First-principles data

Compound; Space group; Method; Result
monoclinic ScV3O9; C2/c, #15; derived from HSE06, and from the study of self-trapping (r²SCAN, with the carrier's self-interaction removed), with any spin-orbit correction; theoretical band gap, with any spin-orbit shift, less the depth of the self-trapped hole's level 2.63 eV
orthorhombic rubidium perrhenate (101); Pnma, #62; r²SCAN+rVV10; surface energy 0.25 J/m²
monoclinic AgGeH2SI3; Cc, #9; HSE06; energy of formation -0.29 eV per atom
tetragonal Cu15Sb4BSe20; I-4, #82; r²SCAN; volume 21.7 Å³ per atom